* gas-phase electron-impact dissociative ionization W(C₆H₆) + e⁻ → C₆H₆⁺ + W + 2e⁻: ωB97M-V//ωB97X-D3(BJ) (remark: not checked against measurements; a ground state's spin is unsure) thermodynamic threshold (T = 0 K) 11.03 eV
* pyridine adsorbed on hydroxylated β-Ga2O3(010), with 5.8 terminal OH and 5.8 bridging OH per nm², not dissociated, surface concentration 0.73E14 cm-2: HSE06-D3//r²SCAN+rVV10 (remark: not checked against measurements) adsorption energy (negative if bound) -1.30 eV
* amorphous HfO2 with 6.7 OH per nm², reaction O-H* + Hf(OtBu)4 → O-Hf(OtBu)3* + tBuOH (Hf(OtBu)4 = tetrakis(tert-butoxo)hafnium) at a full inhibitor layer of ethanol (bound by EtOH + OH* → C2H5O* + H2O; 5.9 per nm²), 1.19 nm² cell: r²SCAN+rVV10 (remark: not checked against measurements; a lower path may exist; from a constrained structure, not a true saddle; one patch of a glass that a learned potential made) energy of the transition state with respect to the separated reactants 4.45 eV, change in transition-state energy due to the inhibitor (inhibited − uninhibited, most favorable site on each) 6.52 eV
* bare wurtzite ZnO(10-10), ligand transfer O* + SO2Cl2 → O-SO2Cl* + Cl*, which hands Cl to a top Zn atom (originally bonded to 3 O), 1.34 nm² cell: r²SCAN+rVV10 r(Cl–Zn) for the newly formed bond, product 2.25 Å, r(S–O) for the newly formed bond, product 1.52 Å
* TaAs [I4₁md, no. 109]: PBEsol on rescaled r²SCAN geometries (remark: not checked against measurements) bulk ballistic conductance per unit area along [010] at 300 K 0.0405 ×10¹⁵ S/m²
* gas-phase reaction HfCp2Cl2 + Si(OH)3(Si(OH)3) → Hf(Si(OH)3)Cp2Cl + SiCl(OH)3, second reactant: a molecular model of an oxygen vacancy, which is an Si-Si bond; surface modeled: silica: PBE0-D3(BJ)//ωB97X-D3(BJ) (remark: not checked against measurements; another of the model's groups binds in the highest saddle, which may lie too low) activation enthalpy at 298 K relative to the separated reactants on the singlet surface 110.3 kJ mol⁻¹
* reduced-density amorphous InGaZnO₄ (ρ = 5.53 g cm⁻³), In atom (neighbours O at 2.07, 2.08, 2.09, 2.23, 2.27 and 2.49 Å; nearest metal Zn at 3.05 Å; 4.7 Å from the defect) at an O vacancy (charge +1; the missing O was bonded to 1 In, 1 Ga and 2 Zn; nearest metals Ga at 1.8 Å, Zn at 2.0 Å, In at 2.3 Å, Zn at 2.6 Å and Ga at 3.5 Å): HSE06 on r²SCAN geometries (remark: not checked against measurements; a learned potential made the glass; this method's Ga and In couplings were 30 to 70% too small in two measured radicals; the isotropic part lacks core polarization; this form is never the stable one in HSE06) A_iso(¹¹⁵In) 92.0 MHz, ¹¹⁵In hyperfine interaction along the principal axis of weakest coupling 89.0 MHz, ¹¹⁵In hyperfine interaction along the principal axis of second-strongest coupling 90.0 MHz, ¹¹⁵In A-tensor principal value (largest by absolute value) 97.0 MHz
* amorphous Al₂O₃ surface with an OH density of 7.2 nm⁻², reaction [C5H7O2]* + Ru(EtCp)2 → EtCp* + [C5H7O2]Ru(EtCp)* (Ru(EtCp)2 = bis(ethylcyclopentadienyl)ruthenium) at a full inhibitor layer of acetylacetone (enol) (bound by Hacac + OH* → C5H7O2* + H2O; 3.6 per nm²), 1.11 nm² periodic slab model: HSE06-D3(BJ)//r²SCAN+rVV10 (remark: not checked against measurements; a surface atom is drawn up, over an unknown barrier; crowded by its periodic images; from a constrained structure, not a true saddle; one patch of a glass that a learned potential made; the slab has a lower form) activation barrier from the adsorbed state 4.43 eV
* initially bare Al(110), after adsorbing 17.8 O per nm², reaction H2O(g) → O(surface) + H2(g), 0.90 nm² cell: r²SCAN+rVV10 (remark: this method missed its lab check; a rebuilt layer, which a real surface needn't reach) avg. reaction energy, zero to current coverage -2.55 eV
* cobalt–krypton neutral-atom pair in isolation, lowest-energy spin-unrestricted solution found: scalar-relativistic r²SCAN (remark: spin-contaminated, so the true ground state's may differ) Nα − Nβ at R = 1.8 Å 1
* GaN, Cr in an interstitial position (Crᵢ): HSE06 hybrid DFT (remark: a lower state may be missing; this method missed its lab check on levels) ZPL (e⁻ capture at q = +3) 1.85 eV, Franck–Condon relaxation energy on electron trapping by the +3 charge state 0.76 eV, mean phonon energy Eph for capture of an electron by the +3 charge state 73 meV, lower bound on the HR factor for electron capture at charge +3 10.5, classical barrier for nonradiative electron capture in the +3 charge state 0.39 eV, PL peak position for radiative electron capture by the +3 charge state 1.09 eV
* layered hexagonal GaN doped with 8.33 cat% Lu, held flat, film constrained in plane to the (0001) net of the wurtzite phase, equibiaxial strain -1%, alloy modeled by one Ga₄₄Lu₄N₄₈ SQS: DFT-LDA (remark: not checked against measurements) lattice constant a 3.163 Å, cell length c 5.167 Å
* tin–barium neutral-atom pair in isolation, zero of energy at infinitely separated atoms, lowest electronic state obtained: scalar-relativistic ωB97M-V (remark: not checked against measurements) E_int at R = 2.4 Å 0.892 eV, E_int at R = 2.6 Å -0.010 eV, E_int at R = 2.8 Å -0.657 eV
* a-Si₃N₄ with 4.3 NH₂/nm² and 4.3 NH/nm², tricarbonyl(trimethylenemethane)ruthenium adsorbed on a full inhibitor layer of benzotriazole (bound by benzotriazole + NH2* → C6H4N3* + NH3; 3.4 per nm²), in-plane cell area 1.16 nm², pressure of the gas 10 Pa: transition-state theory on optB88-vdW//r²SCAN+rVV10 (remark: not checked against measurements; one patch of a glass that a learned potential made; the slab has a lower form; with estimated vibrations) log10 of the equilibrium fractional coverage by the intact molecule at 250 °C, ignoring reactions -6.9
* an isolated pair of neutral S and Te atoms, lowest electronic state found, head-on collision, by centre-of-mass energy: scalar-relativistic ωB97M-V (remark: not checked against measurements) classical turning point at 1000 eV 0.580 Å
* C [Fd-3m], Mo on C's site, net spin 0 μB at charge +2 and 1 μB at charge +1: DD-r²SCAN (remark: such values missed their lab check) emission bandwidth at 0 K for electron capture by a center of charge +2 0.19 eV
* RuAl (CsCl structure) Σ3 (111)[11̄0] STGB containing P substituted for Ru, 1.62 solutes per nm² of boundary: LAK + Landauer transport (remark: the same calculation in r2SCAN missed its lab check on pure metals' clean boundaries; may not be converged) solute contribution to the specific grain boundary resistance 0.47 fΩ m², RA 1.99 fΩ m², average electron reflection coefficient 73.4 %, area-normalized Landauer conductance 0.3683 ×10¹⁵ S/m²
* a single Sn adatom on monolayer WSe2, unreacted with the surface: HSE06+D3(BJ)//r²SCAN+rVV10 (remark: the same calculation in r2SCAN+rVV10 missed its lab check) −E_ads, relative to the free atom (positive for stable adsorption) 1.20 eV
* amorphous In-Ga-Zn-O (In:Ga:Zn = 3:1:2), Ga atom (bonded to 4 O; 3.41 Å from the defect) at interstitial H (charge -1; as a hydroxyl; nearest metals In at 2.7 Å, In at 2.8 Å, In at 2.8 Å, Ga at 2.9 Å and Zn at 3.3 Å): LAK on r²SCAN geometries (remark: such values missed their lab check; a learned potential made the glass; it may ionize in a larger cell; metals trap two of the electrons, and in HSE06 such forms are almost never as stable as charge +1) ⁷¹Ga NMR quadrupolar coupling parameter C_Q -12.2 MHz
* amorphous In-Ga-Zn-O (In:Ga:Zn = 1:3:2), Ga atom (bonded to 4 O; 3.70 Å from the defect) at an O vacancy holding one H (charge +1; as H on metal; the missing O was bonded to 2 In, 1 Ga and 1 Zn; nearest metals In at 2.1 Å, In at 2.2 Å, Ga at 2.2 Å, Zn at 2.6 Å and Zn at 3.6 Å): r2SCAN meta-GGA (remark: not checked against measurements; a learned potential made the glass; without the cell's charged background, about 0.2 eV higher per unit of positive charge; with the core hole its sign may differ) initial-state gallium 1s core-electron binding energy minus its mean value in the film without defects 0.08 eV, Ga 1s binding energy shift without final-state effects, relative to the same atom in the absence of the defect 0.17 eV
* gas-phase dissociation SiMeI3⁻ → SiI3 + CH3⁻: ωB97M-V//ωB97X-D3(BJ) (remark: not checked against measurements) energy of dissociation at 0 K 4.95 eV
* pristine IrO₂(110) surface, etch step HBr(g) → Br (on 1 Ir) + H (on 1 O) (HBr splitting its H-Br bond, starting over Ir and O), in-plane supercell area: 1.20 nm2: r²SCAN+rVV10 (remark: not checked against measurements; no saddle was found) activation barrier relative to the initial state 0.00 eV
* amorphous In-Ga-Zn-O (In:Ga:Zn = 4:1:1), In atom (bonded to 5 O and 1 H; to 6 O without the defect; 2.20 Å from the defect) at an O vacancy holding one H (charge +1; as H on metal; the missing O was bonded to 2 In, 1 Ga and 1 Zn; nearest metals In at 2.1 Å, Ga at 2.1 Å, In at 2.2 Å, Zn at 2.4 Å and Zn at 3.4 Å): r2SCAN meta-GGA (remark: not checked against measurements; a learned potential made the glass; without the cell's charged background, about 0.2 eV higher per unit of positive charge; with the core hole its sign may differ) initial-state indium 1s core-electron binding energy minus its mean value in the film without defects 0.09 eV, In 1s binding energy shift without final-state effects, relative to the same atom in the absence of the defect 0.26 eV
* CCN(ads) → C2(ads) + N(ads) on Si-terminated CoSi₂(111): r²SCAN+rVV10//rev-vdW-DF2 (remark: not checked against measurements; the surface itself rearranges) surface reaction energy ΔE, each adsorbate in its own cell 0.62 eV
* gas-phase reaction CH3CH2OH + cyclo[OSiH2OSiH2OSiH2OSiH2] → CH3CH2OSiH2OSiH2OSiH2OSiH2OH, second reactant: a molecular model of a siloxane ring of four Si; surface modeled: silica: ωB97M-V//ωB97X-D3(BJ) (remark: not checked against measurements) activation enthalpy at 298 K relative to the separated reactants on the singlet surface 85.8 kJ mol⁻¹
* amorphous In-Ga-Zn-O (In:Ga:Zn = 2:2:1), Zn atom (bonded to 4 O at 1.96 to 2.06 Å), defect-free, melt-quenched sample 2: LAK on r²SCAN geometries (remark: such values missed their lab check; a learned potential made the glass) ⁶⁷Zn quadrupole coupling constant (C_Q) 13.4 MHz
* Ni₂Al₃(101̄2) surface [P3̄m1, no. 164], outer planes as cut: Al/AlNi/AlNi/Al at depths of 0.0/0.7/1.3/2.0 Å, axes: 4.0 × 4.0 × 4.9 Å: RPBE//rev-vdW-DF2 (remark: not checked against measurements) work function Φ 4.1 eV
* Nb₂N [P3̄1m, no. 162], N-site Ru (Ru_N), most stable of the symmetry-inequivalent sites, chemical-potential limits from the pure elements or the onset of spontaneous vacancies, other compounds neglected: PBEsol on r²SCAN geometries (remark: not checked against measurements) Ru impurity formation energy in the Nb-rich limit, referenced to bulk Ru 4.06 eV, Ru impurity formation energy in the N-rich limit, referenced to bulk Ru 7.28 eV
* Ge, interstitial In (Inᵢ) diffusion, path: the lowest for long-range travel, charge +1: HSE06 hybrid DFT (remark: a rival form or path lies close; the same calculation in r2SCAN missed its lab check) migration volume (positive if pressure raises the barrier) 6.2 Å^3, strain derivative of the migration barrier for biaxial strain in the (001) plane (tensile positive), minimum over orientations -39 meV/%, strain derivative of the migration barrier for biaxial strain in the (001) plane (tensile positive), maximum over orientations -31 meV/%, smallest signed change in migration barrier per unit tensile strain over all orientations, uniaxial stress along [110] -63 meV/%, upper limit over orientations of the slope of hopping barrier versus tensile strain, uniaxial loading along [110] 24 meV/%
* amorphous In-Ga-Zn-O (In:Ga:Zn = 3:1:1), O atom (bonded to 4 In at 2.20 to 2.26 Å), defect-free, melt-quenched sample 1: LAK on r²SCAN geometries (remark: such values missed their lab check; a learned potential made the glass) nuclear quadrupole coupling constant C_Q of ¹⁷O 2.21 MHz
* dissociation step c-CH(O)CHCHCHCH(ad) → c-C5H5(ad) + O(ad) on ruthenium (101̄5): rev-vdW-DF2 O-C bond length in the transition state (breaking bond) 1.80 Å, magnitude of the imaginary frequency at the transition state in the rigid-slab approximation 358 cm^-1, net QTAIM charge on the adsorbate in the transition state -0.92 e, ZPE correction to the forward barrier -0.04 eV
* uncovered (110) face of tungsten, C atom (bonded to 3 F and C; C-F 1.33 to 1.39 Å, C-C 1.50 Å) of intact adsorbed hexafluoroacetylacetone (enol), coverage = 0.88/nm2: PBEsol ΔSCF on r²SCAN+rVV10 geometries (remark: not checked against measurements) core-level C 1s binding-energy shift (relative to C bonded to 3 F and C in gaseous Hhfac, 1.34, 1.34, 1.34 and 1.52 Å from its heavy neighbours, after adding the adsorbate-free surface's work function) -2.49 eV